Calculated properties

With PBE0, we obtain for Sr2La2O5 (space group R-3m) a bandgap calculated with the PBE0 hybrid functional of 5.79 eV.

With PBE0, we obtain for K5Br4Cl (space group I4/m) a bandgap calculated with the PBE0 hybrid functional of 6.51 eV.

With PBE0, we obtain for Mg2TeO5 (space group C2/c) a bandgap calculated with the PBE0 hybrid functional of 5.15 eV.